We ran r²SCAN on a Si antisite on the N site in beta-Si3N4 (space group #176) (on the N site with 3 Si neighbours at a mean 1.73 Å, net spin 0 μB at charge +1 and 1 μB at charge 0) (remark: one charge is never the lowest (negative U); this method missed its lab check) and found that its (+1/0) thermodynamic transition level above the valence band edge is 2.95 eV and its (+1/0) thermodynamic transition level below the conduction band edge is 2.03 eV. When a Li interstitial defect in c-BAs is calculated with r2SCAN with HSE06 band edges + a hydrogenic model with r2SCAN's band mass (remark: a lower state may be missing), the (+1/0) thermodynamic transition level above the valence band edge is 1.78 eV and the (+1/0) thermodynamic transition level below the conduction band edge is 0.05 eV. When O_i in a-InGaZnO4 (quench rate 270 K/ps) (at a site where it rests at charge 0 as a peroxide ion, with O bonded to Ga at 1.95 Å, Zn at 2.02 Å, and O bonded to Zn at 1.95 Å, In at 2.15 Å) is calculated with HSE (remark: a learned potential made the glass; not checked against measurements, and a related check on crystals missed; one site in one model), the (0/-2) thermodynamic transition level above the valence band edge is 1.54 eV. When the nitrogen-on-oxygen substitutional defect in amorphous indium-gallium-zinc oxide (In:Ga:Zn molar ratio of 1:2:1) (at an O site originally bonded to Ga at 1.84 Å, Zn at 1.92 Å, In at 2.10 Å) is calculated with r²SCAN (remark: a learned potential made the glass; not checked against measurements, and a related check on crystals missed; one site in one model; includes a lasting rearrangement of the glass), the (+1/-1) thermodynamic transition level above the valence band edge is 0.82 eV. When B on Si's site next to C on O's site in alpha-quartz SiO2 (space group P3221) (in its lowest form at each charge) is calculated with DD-r2SCAN (remark: its two charges lie on unlike sites or axes; not checked against measurements), the (0/-1) thermodynamic transition level above the valence band edge is 6.80 eV, the rate of change with pressure of ET − EV for the (0/-1) level is 64 meV/GPa and the linear pressure coefficient of E_CBM − ε(0/-1) is 65 meV/GPa. We ran r2SCAN+rVV10 with HSE06 band edges + a hydrogenic model with r2SCAN's band mass on substitutional Si on the Sb site in InSb (indium antimonide) (remark: an unsure finite-size correction; spin-orbit coupling matters here, and is left out; this method missed its lab check) and found that its (0/-1) thermodynamic transition level above the valence band edge is 0.02 eV and its (0/-1) thermodynamic transition level below the conduction band edge is 0.34 eV. We ran HSE on interstitial C next to interstitial O in diamond cubic Si (space group Fd-3m) (in its lowest form at each charge) and found that its (+1/0) thermodynamic transition level above the valence band edge is 0.37 eV, its rate of change with pressure of ET − EV for the (+1/0) level is -8 meV/GPa and its linear pressure coefficient of E_CBM − ε(+1/0) is -10 meV/GPa. When In on Zr's site in HfZrO4 (space group P21) (an ordered alloy) is calculated with HSE (remark: the host's gap may be too narrow; not checked against measurements), the (+1/-1) thermodynamic transition level above the valence band edge is 0.93 eV and the (+1/-1) thermodynamic transition level below the conduction band edge is 4.82 eV. We ran r²SCAN on a Ni interstitial defect in 4H-SiC (net spin 2 μB at charge +2 and 1 μB at charge +1, in a metastable form at charge +1) (remark: this method missed its lab check) and found that its (+2/+1) thermodynamic transition level above the valence band edge is 0.24 eV and its (+2/+1) thermodynamic transition level below the conduction band edge is 2.37 eV. We ran DD-r2SCAN on Hg on Al's site in wurtzite AlN (space group P63mc) (net spin 1 μB at charge 0 and 0 μB at charge -1) and found that its (0/-1) thermodynamic transition level above the valence band edge is 1.71 eV and its (0/-1) thermodynamic transition level below the conduction band edge is 4.94 eV. We ran rev-vdW-DF2 on intralayer Mn interstitial in free-standing monolayer 2H-WSe2 (remark: the same atoms are lower as another defect; such values missed their lab check) and found that its (+1/0) thermodynamic transition level above the valence band edge is 0.47 eV, its (+1/0) thermodynamic transition level below the conduction band edge is 1.12 eV, its defect level ε(+1/0) with respect to the vacuum level is -4.84 eV, its (0/-1) thermodynamic transition level above the valence band edge is 1.57 eV, its (0/-1) thermodynamic transition level below the conduction band edge is 0.03 eV and its defect level ε(0/-1) with respect to the vacuum level is -3.75 eV. When a C self-interstitial in C (space group #227) (in its lowest form at each charge) is calculated with r²SCAN (remark: the spin is unsure), the (+1/0) thermodynamic transition level above the valence band edge is 0.55 eV, the rate of change with pressure of ET − EV for the (+1/0) level is 1 meV/GPa and the linear pressure coefficient of E_CBM − ε(+1/0) is 4 meV/GPa. We ran PBEsol on r2SCAN geometries on an interstitial Ru atom in Si-rich hydrogenated amorphous silicon nitride (a-SiN:H) containing 13 at.% H (mean over cells' lowest sites) (remark: not checked against measurements; the glass is a bond-switching model) and found that its (+2/+1) thermodynamic transition level above the valence band edge is 0.05 eV, its (+1/0) thermodynamic transition level above the valence band edge is 0.26 eV and its (0/-1) thermodynamic transition level above the valence band edge is 1.97 eV. We ran DD-RSH-CAM on Hf on Mo's site in 2H-MoTe2 (space group P63/mmc) (remark: spin-orbit coupling matters here, and is left out; less sure for a partly filled d or f shell) and found that its (0/-1) thermodynamic transition level above the valence band edge is 0.31 eV, its (0/-1) thermodynamic transition level below the conduction band edge is 0.83 eV, its (-1/-2) thermodynamic transition level above the valence band edge is 0.66 eV and its (-1/-2) thermodynamic transition level below the conduction band edge is 0.48 eV. When substitutional Ru on the Mo site in 2H-MoSe2 is calculated with DD-RSH-CAM (remark: less sure for a partly filled d or f shell), the (+1/0) thermodynamic transition level above the valence band edge is 0.47 eV, the (+1/0) thermodynamic transition level below the conduction band edge is 0.92 eV, the (0/-1) thermodynamic transition level above the valence band edge is 1.08 eV and the (0/-1) thermodynamic transition level below the conduction band edge is 0.31 eV. We ran r2SCAN+rVV10 + spin-orbit coupling on In_Se in free-standing monolayer InSe (remark: the same atoms are lower as another defect; such values missed their lab check) and found that its (+2/+1) thermodynamic transition level above the valence band edge is -0.31 eV, its (+2/+1) thermodynamic transition level below the conduction band edge is 2.36 eV, its defect level ε(+2/+1) with respect to the vacuum level is -6.55 eV, its (+1/0) thermodynamic transition level above the valence band edge is 0.43 eV, its (+1/0) thermodynamic transition level below the conduction band edge is 1.62 eV and its defect level ε(+1/0) with respect to the vacuum level is -5.81 eV. We ran HSE06 on r2SCAN geometries on an isolated Na atom dissolved in bond-switching-generated amorphous SiO2 of standard density (mean over cells' lowest sites) (remark: not checked against measurements; the glass is a bond-switching model; charge or spin leaves the guest in some cells; an electronic state is unsure) and found that its (+1/0) thermodynamic transition level above the valence band edge is 6.81 eV. Experiment gives InP (F-43m) a defect level below the conduction band of 7 meV, or 0.007 eV (for S, donor). We ran HSE06 + a hydrogenic model with r2SCAN's band mass on substitutional S on the P site in InP (indium phosphide) (remark: this method missed its lab check) and found that its (+1/0) thermodynamic transition level above the valence band edge is 1.42 eV and its (+1/0) thermodynamic transition level below the conduction band edge is 0.00 eV. We ran DD-RSH-CAM on a Ti interstitial defect in hexagonal GeO2 (remark: a lower state may be missing; less sure for a partly filled d or f shell; the host's gap may be too wide; this method missed its lab check) and found that its (+4/+3) thermodynamic transition level above the valence band edge is 2.34 eV, its (+4/+3) thermodynamic transition level below the conduction band edge is 6.33 eV, its (+3/+1) thermodynamic transition level above the valence band edge is 4.56 eV, its (+3/+1) thermodynamic transition level below the conduction band edge is 4.10 eV, its (+1/0) thermodynamic transition level above the valence band edge is 7.21 eV and its (+1/0) thermodynamic transition level below the conduction band edge is 1.45 eV. When P on Se's site in free-standing monolayer 1T-HfSe2 is calculated with r2SCAN+rVV10 + spin-orbit coupling (remark: such values missed their lab check), the (+1/-1) thermodynamic transition level above the valence band edge is -0.26 eV, the (+1/-1) thermodynamic transition level below the conduction band edge is 1.04 eV and the defect level ε(+1/-1) with respect to the vacuum level is -5.97 eV. We ran r2SCAN+rVV10 + spin-orbit coupling on substitutional In on the B site (In_B) in freestanding monolayer h-BN (remark: the electrons may not be bound; such values missed their lab check) and found that its (-1/-2) thermodynamic transition level above the valence band edge is 5.65 eV and its defect level ε(-1/-2) with respect to the vacuum level is -0.39 eV. We ran dielectric-dependent range-separated hybrid r2SCAN on a lone Se adatom on free-standing phosphorene-like (puckered) monolayer SnSe (remark: one charge is never the lowest in HSE06 (negative U); such values missed their lab check) and found that its (+2/+1) thermodynamic transition level above the valence band edge is 0.21 eV, its (+2/+1) thermodynamic transition level below the conduction band edge is 1.98 eV, its defect level ε(+2/+1) with respect to the vacuum level is -4.87 eV, its (+1/0) thermodynamic transition level above the valence band edge is 0.04 eV, its (+1/0) thermodynamic transition level below the conduction band edge is 2.15 eV and its defect level ε(+1/0) with respect to the vacuum level is -5.04 eV. We ran r2SCAN+rVV10 on Y on W's site beside a vacancy of S in free-standing monolayer 2H-WS2 (remark: such values missed their lab check) and found that its (+1/0) thermodynamic transition level above the valence band edge is -0.09 eV, its (+1/0) thermodynamic transition level below the conduction band edge is 2.06 eV, its defect level ε(+1/0) with respect to the vacuum level is -6.04 eV, its (0/-1) thermodynamic transition level above the valence band edge is 0.88 eV, its (0/-1) thermodynamic transition level below the conduction band edge is 1.09 eV and its defect level ε(0/-1) with respect to the vacuum level is -5.07 eV. When a V_S+V_S pair on neighbouring sites spanning the layer of free-standing 1T-HfS2 monolayer is calculated with dielectric-dependent range-separated hybrid r2SCAN (remark: a shallow level, mostly set by the cell's size; depends on the cell's size; such values missed their lab check), the (+2/+1) thermodynamic transition level above the valence band edge is 2.01 eV, the (+2/+1) thermodynamic transition level below the conduction band edge is 1.05 eV, the defect level ε(+2/+1) with respect to the vacuum level is -5.49 eV, the (+1/0) thermodynamic transition level above the valence band edge is 2.38 eV, the (+1/0) thermodynamic transition level below the conduction band edge is 0.68 eV and the defect level ε(+1/0) with respect to the vacuum level is -5.12 eV. We ran r²SCAN on interstitial O in amorphous In-Zn oxide (In:Zn = 1:5) (at a site where it rests at charge 0 as a peroxide ion, with O bonded to Zn at 2.05 Å, In at 2.39 Å, and O bonded to Zn at 2.03 Å, Zn at 2.22 Å) (remark: a learned potential made the glass; not checked against measurements, and a related check on crystals missed; one site in one model) and found that its (0/-2) thermodynamic transition level above the valence band edge is 0.54 eV. When La_i in a-Si:H ([H] = 10 at.%) (mean over cells' lowest sites) is calculated with HSE06 on r2SCAN geometries (remark: not checked against measurements; a learned potential made the glass), the (+3/+1) thermodynamic transition level above the valence band edge is 0.27 eV. We ran DD-RSH-CAM on an Ag interstitial defect in bixbyite Y2O3 (remark: a lower state may be missing; the carriers may be the host's own; less sure for a partly filled d or f shell; the host's gap may be too wide; this method missed its lab check) and found that its (+2/+1) thermodynamic transition level above the valence band edge is 1.69 eV and its (+2/+1) thermodynamic transition level below the conduction band edge is 5.39 eV. We ran r2SCAN+rVV10 on r2SCAN geometries on an interstitial Bi atom in organosilicate glass (SiCOH) with CH3:Si = 1:1 (mean over cells' lowest sites) (remark: not checked against measurements; the glass is a bond-switching model) and found that its (+2/+1) thermodynamic transition level above the valence band edge is 0.54 eV, its (+1/0) thermodynamic transition level above the valence band edge is 2.26 eV and its (0/-1) thermodynamic transition level above the valence band edge is 4.56 eV. We ran r2SCAN+rVV10 + spin-orbit coupling on V_Se in free-standing single-layer GeSe, puckered structure (remark: an unsure charge correction; such values missed their lab check) and found that its (+2/+1) thermodynamic transition level above the valence band edge is -0.53 eV, its (+2/+1) thermodynamic transition level below the conduction band edge is 2.10 eV, its defect level ε(+2/+1) with respect to the vacuum level is -5.50 eV, its (-1/-2) thermodynamic transition level above the valence band edge is 1.41 eV, its (-1/-2) thermodynamic transition level below the conduction band edge is 0.16 eV and its defect level ε(-1/-2) with respect to the vacuum level is -3.56 eV. We ran DD-r2SCAN on Li on Ga's site next to interstitial F in wurtzite GaN (space group P63mc) (in its lowest form at each charge) (remark: the pair may not be bound; not checked against measurements) and found that its (-2/-3) thermodynamic transition level above the valence band edge is 2.66 eV, its rate of change with pressure of ET − EV for the (-2/-3) level is 9 meV/GPa and its linear pressure coefficient of E_CBM − ε(-2/-3) is 28 meV/GPa. We ran DD-r2SCAN on a H interstitial defect in α-Al2O3 (net spin 1 μB at charge 0 and 0 μB at charge -1) (remark: one charge is never the lowest (negative U)) and found that its (0/-1) thermodynamic transition level above the valence band edge is 6.06 eV and its (0/-1) thermodynamic transition level below the conduction band edge is 4.09 eV. Experiment gives ZnO (P63mc) a defect level below the conduction band of 0.05 eV (for Li, donor, interstitial). When a Li interstitial defect in ZnO (zinc oxide) is calculated with r2SCAN with HSE06 band edges + a hydrogenic model with r2SCAN's band mass (remark: a lower state may be missing; the host's gap may be too narrow), the (+1/0) thermodynamic transition level above the valence band edge is 2.51 eV and the (+1/0) thermodynamic transition level below the conduction band edge is 0.03 eV.